Calculated properties

| Crystal | Symmetry | System | Functional | Remark | Result |
|---|---|---|---|---|---|
| C4HN5 | P21/c | +2.4% equibiaxial strain in (010), other strain components zero | rVV10 | doubtful | mh* (harmonic average over directions) 6.765 m0 |
| ZrTi4O10 | P-3m1 | - | r²SCAN-L | - | mh* (harmonic average over directions) 2.890 m0 |
| PtGe2O4 | P21/c | - | rev-vdW-DF2 | doubtful: the gap is so narrow that the bands may be inverted | mh* (harmonic average over directions) 1.050 m0 |
| Rb2InGaAs2O | Cm | - | r²SCAN-L | doubtful | mh* (harmonic average over directions) 0.402 m0 |
| C2I4O2Pt2 | C2/c | P = 2 GPa | rVV10 | - | mh* (harmonic average over directions) 1.565 m0 |
| Au2GeSe3 | Cmc21 | +0.75% biaxial strain parallel to (100) | rev-vdW-DF2 | - | mh* (harmonic average over directions) 0.900 m0; elastic strain energy 0.318 meV per atom; average in-plane stress (tensile positive) 0.294 GPa |
| BaTa2O6 (barium metatantalate) | C2/m | - | r2SCAN meta-GGA | doubtful | mh* (harmonic average over directions) 1.315 m0 |
| K4NaLiB2P4 | Cm | - | SCAN | - | mh* (harmonic average over directions) 1.166 m0; median of the energy distribution of optical transitions 4.589 eV |
| pyrochlore scandium disilicate | - | under +4.5% shear between [001] and [110] | DFT (PBEsol) | doubtful | mh* (harmonic average over directions) 1.368 m0 |
| CH6BF4N3 | R3m | - | rVV10 | doubtful | mh* (harmonic average over directions) 3.657 m0 |
| Ba3SSe2 | Immm | under +1.5% shear between [001] and [100] | TASK | - | mh* (harmonic average over directions) 0.626 m0 |
| La4PtO8 | Cmmm | at 6 GPa | r²SCAN+D3(BJ)-ATM | - | mh* (harmonic average over directions) 7.876 m0 |